crystal & symmetry & case & functional & remark & result \\
\hline
HfO2/SiO2 on Si(110) & - & Hf atom (bonded to 5 O at 1.88 to 2.10 Å; 4.0 Å into the amorphous HfO2 from the SiO2/HfO2 interface nearest the channel's lower face) in a stack & PBEsol ΔSCF on HSE06 geometries & atoms' shifts narrowly missed their lab check; one small model of the interface; a final state kept from drawing electrons into an empty level; the frozen core made Hf's shifts 21% too large in test molecules & E$_B$ − ⟨E$_B$⟩ for Hf 4f (average taken inside the amorphous HfO$_2$) -0.33 eV; Hf 4f XPS shift (initial-state part, referenced to the average peak position inside the amorphous HfO$_2$ film) -0.42 eV; Hf 4f binding-energy shift due to final-state effects (reference: average line inside the amorphous HfO$_2$ film) 0.09 eV \\
bare Si(111), with adatoms and rest atoms (2×2) & - & recoil ejection of Si from the surface, kick along the outward normal to the Si atom, which has 3 Si-Si bonds to the surface and lies 0.70 Å below the highest atom, 1.54 nm² cell at 0 K, one trajectory after a recoil of 7.681 eV & r2SCAN molecular dynamics & - & magnetisation integrated within the Si's atomic spheres at t = 7.55 fs 0.00 μB; magnetisation integrated within the Si's atomic spheres at t = 16 fs 0.00 μB; magnetisation integrated within the Si's atomic spheres at t = 24.59 fs 0.00 μB; magnetisation integrated within the Si's atomic spheres at t = 38.27 fs 0.44 μB; magnetisation integrated within the Si's atomic spheres at t = 57.26 fs 0.52 μB; magnetisation integrated within the Si's atomic spheres at t = 80.94 fs 0.56 μB \\
pair of neutral Mg and Au atoms in vacuum & - & lowest electronic state found, relative to the separate atoms & scalar-relativistic ωB97M-V & not checked against measurements & E$_{int}$ at R = 0.25 Å 8964.6 eV; E$_{int}$ at R = 0.3 Å 5741.7 eV; E$_{int}$ at R = 0.35 Å 3867.1 eV; E$_{int}$ at R = 0.4 Å 2705.0 eV; E$_{int}$ at R = 0.45 Å 1935.6 eV; E$_{int}$ at R = 0.5 Å 1407.1 eV \\
HfZrO$_4$ & #7 & $\mathrm{V_{O}}$–$\mathrm{V_{O}}$ complex, polar orthorhombic phase, Hf and Zr in alternate (001) planes, charge +2, on the O site with 2 Hf at 2.04 to 2.13 Å and 1 Zr at 2.17 Å and the O site with 2 Hf at 2.12 to 2.24 Å and 2 Zr at 2.15 to 2.26 Å, atom: Hf with 6 O at 2.05 to 2.72 Å, 1.9 Å from the defect & r2SCAN ΔSCF & such values missed their lab check, which had only other elements; the frozen core may make Hf's shifts 10 to 20% too large & Hf 4f BE shift vs. pristine crystal 0.04 eV; initial-state component of the hafnium 4f XPS chemical shift, referenced to the defect-free host 0.44 eV; core-hole screening component of the hafnium 4f XPS chemical shift vs. the defect-free crystal -0.40 eV \\
gas-phase dissociation SnCl(NMe2) → Sn(NMe2) + Cl & - & - & CCSD(T)//ωB97X-D3(BJ) & not checked against measurements & bond dissociation energy D_0 4.10 eV \\
InGaZnO4 & P2/m & Au on Ga's site, Ga and Zn ordered in rows, charge +1, spin 1/2, about Cs symmetry, nucleus: Zn with 4 O at 1.95 to 2.00 Å, 2.0 Å from the atom with the most spin, mean of 2 alike & HSE06 & the sign means little, as η is near 1 & C$_Q$(⁶⁷Zn) 9.62 MHz; EFG asymmetry parameter η 0.92 \\
hydrogen-terminated germanium (111) with one Ge-H bond per top-layer atom & - & etch step (*Ge)SiH2F + H2O(g) → *GeH + SiH2F(OH)(g) (H2O breaking the last Si-Ge back bond), 1.25 nm² cell & rev-vdW-DF2//r2SCAN+rVV10 & not checked against measurements & pre-reaction adsorption energy (negative = favorable) -0.28 eV; E(separated products) − E(separated reactants) -0.62 eV; reaction energy ΔE$_r$ (free reactants to adsorbed products, desorption excluded) -0.82 eV; energy required to desorb the volatile reaction product 0.20 eV \\
the gas-phase reaction NH3 + cyclo[OSiH2OSiH2OSiH2] → NH2SiH2OSiH2OSiH2OH & - & second reactant: a molecular model of a siloxane ring of three Si; surface modeled: silica & transition-state theory with Eckart tunneling on ωB97M-V//ωB97X-D3(BJ) & not checked against measurements & log10(k$_∞$/cm³ molecule⁻¹ s⁻¹) at 100 °C -29.4; log10(k$_∞$/cm³ molecule⁻¹ s⁻¹) at 200 °C -25.9; log10(k$_∞$/cm³ molecule⁻¹ s⁻¹) at 300 °C -23.6; log10(k$_∞$/cm³ molecule⁻¹ s⁻¹) at 400 °C -21.9 \\
rutile SnO2 & P42/mnm & interstitial O, charge +1, spin 1/2, about C1 symmetry, nucleus: Sn with 7 O at 1.94 to 2.34 Å, 2.28 Å from the atom with the most spin & DD-PBE0 on HSE06 geometries & the isotropic part lacks core polarization & isotropic ¹¹⁹Sn hyperfine coupling constant A$_{iso}$ -7.44 MHz; ¹¹⁹Sn dipolar hyperfine coupling T (A∥ = a$_{iso}$ + 2T) 0.38 MHz \\
gas-phase reaction TeHEt → TeH2 + C2H4 & - & - & ωB97M(2)//PBE0-D3(BJ) & not checked against measurements & enthalpy of reaction at 298 K 96.3 kJ mol⁻¹ \\
inner-sphere complexation of [FeCl(H$_2$O)$_5$]²⁺ with Cl⁻ in water to give [FeCl$_2$(H$_2$O)$_4$]⁺ and H$_2$O & - & - & ωB97M-V/SMD//B3LYP-D4 with no outer waters & this method missed its lab check; the method's mean absolute error on like measurements is 8.1 log units & log10 of the stability constant at 25 °C 11.2; standard molar Gibbs energy of reaction at 25 °C -63.9 kJ mol⁻¹ \\
bare (111) face of copper & - & reaction HfCp(NMe2)3 → C11H22HfN3* + H* (by C-H scission; HfCp(NMe2)3 = (cyclopentadienyl)tris(dimethylamido)hafnium) at a full inhibitor layer of iodoethane (bound by EtI → C2H5* + I*; 2.7 per nm²), less one molecule per cell,, 1.48 nm² cell, gas at 10 Pa & transition-state theory on r2SCAN+rVV10 & not checked against measurements; a product has no bond to the surface, and might desorb; assumes that the H is carried off; with estimated vibrations & log10(r$_{net}$ / s⁻¹) per site at 150 °C, competing reactions neglected 3.5; log10(r$_{net}$ / s⁻¹) per site at 250 °C, competing reactions neglected 2.4; log10(r$_{net}$ / s⁻¹) per site at 350 °C, competing reactions neglected 1.6 \\
amorphous TiO$_2$ film surface with an areal OH density of 4.1/nm² & - & MoCl5 adsorbed on a full inhibitor layer of ethanol (bound by EtOH + OH* → C2H5O* + H2O; 4.1 per nm²), less one molecule per cell,, 1.46 nm² cell & rev-vdW-DF2//r2SCAN+rVV10 & not checked against measurements; one patch of a glass that a learned potential made & E$_{ads}$ of the molecule (negative = bound) -1.30 eV \\
clean NiAl(110) slab & - & surface Al atom (bonded to 6 Ni and 2 Al, and to N of the adsorbate; 0.2 Å above the adsorbate-free surface's top heavy atom) beside intact adsorbed HNMe2, coverage 1.08 per nm² & RPBE ΔSCF on r2SCAN+rVV10 geometries & its lab check passed, but had no case like this & E$_B$(Al 2p3/2) − E$_B$(substrate Al 2p3/2) 0.30 eV \\
initially bare Si0.5Ge0.5(100), with buckled dimers (p(2×2)), after adsorbing 3.3 HCl per nm² & - & 1.23 nm² cell & r2SCAN+rVV10 & one random arrangement of the alloy; this method missed its lab check on level shifts & modification-induced vacuum level shift, measured against the potential deep inside the slab 0.33 eV \\
gas-phase reaction Al(CH2CHCH2)(C2H5)2 → Al(C2H5)2 + CH2CHCH2 & - & - & CCSD(T)//PBE0-D3(BJ) & not checked against measurements; the program warned about an electronic state & enthalpy of reaction at 298 K 288.8 kJ mol⁻¹ \\
the reaction CHNH2* → CHNH* + H* on Ru(10-11) & - & - & harmonic transition-state theory on rev-vdW-DF2 & this method missed its lab check on barriers & base-10 logarithm of the forward reaction rate constant in s⁻¹ at 200 °C 7.4; base-10 logarithm of the forward reaction rate constant in s⁻¹ at 300 °C 8.4; base-10 logarithm of the forward reaction rate constant in s⁻¹ at 400 °C 9.1; log10 of the site-normalized backward rate constant in s⁻¹ at unit coverages, 300 °C 0.4 \\
dissociation step *CHC(O)CCO → *CHC(C)O + *CO on the (211) facet of Ir & - & - & r2SCAN+rVV10//rev-vdW-DF2 & the same calculation in rev-vdW-DF2 missed its lab check & activation energy from the adsorbed reactant 0.59 eV \\
gas-phase reaction MoO2Br2 + SiH3OH → MoO(OSiH3)(OH)Br2 & - & second reactant: a molecular model of a lone silanol, in its smallest model; surface modeled: silica & ωB97X-D3(BJ) & - & q$_{Hirshfeld}$(Mo) in the product 0.89 e \\
near-interfacial H_i defect in the a-HfO$_2$/single-layer WSe$_2$ heterostructure & - & 6.7 Å into the amorphous HfO2 from interface 2, bonded to 1 O at charge +1, bonded to 2 Hf at charge -1 & HSE06+D3(BJ) & one site in one model; this method missed its lab check; includes rebonding & mass-weighted structural difference between the equilibrium geometries in charge states +1 and -1 16.4 amu^½ Å \\
(Mg, Ta)-codoped w-AlN with Mg on 25% and Ta on 12.5% of cation sites & - & (0001) film at -1% biaxial strain, one quasi-random Al30Mg12Ta6N48 cell, uniform polarization reversal through the layered hexagonal structure & r²SCAN & the same calculation in r2SCAN+rVV10 missed its lab check; real films switch at far lower fields & theoretical intrinsic coercivity from the steepest slope of the polarization-reversal path, forward 28.1 MV/cm; intrinsic E$_c$ from the steepest slope of the path (backward) 26.5 MV/cm \\
bare (110) face of tungsten & - & reaction [C4H7O]* + Mo(NtBu)2(NMe2)2 → NMe2* + [C4H7O]Mo(NtBu)2(NMe2)* (Mo(NtBu)2(NMe2)2 = bis(tert-butylimido)bis(dimethylamido)molybdenum) at a full inhibitor layer of butanal (bound by butanal → C4H7O* + ½ H2; 4.0 per nm²), 1.48 nm² cell, gas at 10 Pa & transition-state theory on r2SCAN+rVV10 & not checked against measurements; a higher saddle may lie on the way; the product can fall back, so it assumes a further step that takes 1 s; the top may be a constrained point on the way into the layer; with estimated vibrations & log10(r$_{net}$ / s⁻¹) per site at 150 °C, competing reactions neglected -39.7; log10(r$_{net}$ / s⁻¹) per site at 250 °C, competing reactions neglected -33.4; log10(r$_{net}$ / s⁻¹) per site at 350 °C, competing reactions neglected -30.0 \\
reaction Mo(cyclo[CCHCHCHCHCH])* → Mo* + cyclo[CCHCHCHCHCH]* on Si-terminated hexagonal MoSi2(10-11) & - & - & harmonic transition-state theory on RPBE//rev-vdW-DF2 & the saddle has no imaginary mode on a rigid slab & base-10 logarithm of the forward reaction rate constant in s⁻¹ at 200 °C -0.6; base-10 logarithm of the forward reaction rate constant in s⁻¹ at 300 °C 1.9; base-10 logarithm of the forward reaction rate constant in s⁻¹ at 400 °C 3.7; log10 of the site-normalized backward rate constant in s⁻¹ at unit coverages, 300 °C 8.9 \\
Mo bulk crystal & Im-3m & etch reaction Mo(s) + 3 Hhfac(g) → Mo(hfac)3(g) + 1.5 H2(g) & r2SCAN+rVV10 & - & ΔE$_{overall}$ per atom removed -1.38 eV \\
CH$_3$NCH adsorbed on the silicon-terminated (021) face of the C49 polymorph of TiSi$_2$ (a axis shortest, b axis longest) & - & - & rev-vdW-DF2 & - & net QTAIM charge on the adsorbate -0.80 e; work function shift on adsorption at 1 adsorbate per 1.36 nm² -0.55 eV; highest harmonic wavenumber of the adsorbate 3005 cm-1 \\
superlattice of alternating (110) layers of rock-salt MgO and BeO & - & 3 and 1 cation planes in turn, stress-free, space group Pm, pseudocubic axes a ≤ b & PBEsol & the same calculation in r2SCAN+rVV10 missed its lab check & wavenumber of the soft transverse optical phonon polarised along a 383 cm-1; frequency of the b-polarised soft phonon 383 cm-1; soft-mode frequency along the c axis 293 cm-1; relative contribution of the soft mode to the lattice dielectric constant along a 0.11; proportion of the ionic dielectric response along b arising from the soft phonon 0.11; fractional soft-mode contribution to ε$_{ion}$ along c 0.15 \\
gas-phase reaction ReCp(CO)2(NCMe) → ReCp(CO)(NCMe) + CO & - & NCMe: acetonitrile & r2SCAN-D4//PBE0-D3(BJ) & not checked against measurements; a ground state's spin is unsure & enthalpy of bond dissociation at 298 K 300.9 kJ mol⁻¹ \\
gas-phase reaction HfCp2Cl2 + cyclo[OSiH2OSiH2OSiH2] → Hf(OSiH2OSiH2OSiH2Cl)Cp2Cl & - & second reactant: a molecular model of a siloxane ring of three Si; surface modeled: silica & ωB97X-D3(BJ) & - & q$_{Hirshfeld}$(Hf) in the product 0.59 e; Hirshfeld partial charge on Si at the reaction center of the product 0.42 e \\
wurtzite-structure Zn$_{0.67}$Mg$_{0.33}$O with 8.33% cation-site occupancy by aluminum and 4.17% charge-compensating metal-site vacancies & - & stress-free, one quasi-random Zn26Mg16Al4O48 cell & LDA & not checked against measurements & c-axis longitudinal acoustic velocity with piezoelectric stiffening 6.52 km s⁻¹ \\
(0001) surface of β-Si$_3$N$_4$ with NH$_2$ and NH coverages of 6.0 and 6.0 nm⁻² & - & O atom (in C10H14IrO4; bonded to C and Ir; one of 4 alike) of the adsorbed product of the step N-H* + Ir(acac)3 → N-Ir(acac)2* + Hacac, coverage 0.67 per nm² & r2SCAN ΔSCF on r2SCAN+rVV10 geometries & not checked against measurements; the product may have lower forms; less sure, as electrons probably drifted into a level that the hole pulls down & core-level O 1s binding-energy shift (relative to O bonded to C and Ir in gaseous Ir(acac)3) -0.94 eV; final-state (screening) part of the O 1s shift (relative to O bonded to C and Ir in gaseous Ir(acac)3) -0.87 eV \\
N dangling bond (backed by two Si) near the interface of nitrided SiO2 on Si0.75Ge0.25(110) strained to Si & - & 0.3 Å into the amorphous SiO2 from interface 2, total charge +1, reaction: N-H + H in a bond of the channel → bare N + H2 & r2SCAN + transition-state theory with a kT/h prefactor & one path at one site in one model; a route with other bond changes is lower; not checked against measurements & base-10 logarithm of the zero-point-corrected forward rate in s⁻¹ at 125 °C -14.0; base-10 logarithm of the zero-point-corrected forward rate in s⁻¹ at 400 °C -2.8; zero-point-corrected log10 of the reverse reaction rate in s⁻¹ at 125 °C -10.0; zero-point-corrected log10 of the reverse reaction rate in s⁻¹ at 400 °C -0.4 \\
wurtzite zinc oxide & - & K atom occupying a Zn lattice site, in the growth that favours it most, with chemical potentials relative to the elements of -1.68 eV for K and -2.18 eV for Zn & r2SCAN with HSE06 band edges + a polaron self-interaction correction & not converged with the cell's size; not checked against measurements & formation energy in the 0 charge state with the Fermi level at the valence band maximum 2.70 eV \\